monoclinic HfO$_2$, tantalum–nitrogen defect pair (Ta$_{\mathrm{Hf}}$–N$_{\mathrm{O}}$), charge -1, spin 1/2, on the O site with 4 Hf at a mean 2.20 Å, about C1 symmetry, nucleus: Hf with 6 O at 2.06 to 2.26 Å and 1 N at 2.11 Å, 3.48 Å from the atom with the most spin by r2SCAN on HSE06 geometries (remark: hardly checked against measurements for such a metal; the isotropic part lacks core polarization) => isotropic component of the ¹⁷⁷Hf hyperfine tensor 16.9 MHz, ¹⁷⁷Hf anisotropic hyperfine parameter b (A∥ = a + 2b) -0.56 MHz